Calculated properties

Lu3Rh9Sn3Si2 (P-62m, No. 189) by DFT (r2SCAN) → reflectance (λ = 450 nm) 49 %, reflectance (λ = 550 nm) 53 %, reflectance (λ = 633 nm) 55 %, reflectance (λ = 650 nm) 55 %
SbTe3 (P4/mmm, No. 123) by r²SCAN+rVV10 → density of states at the Fermi level 0.57 per eV per atom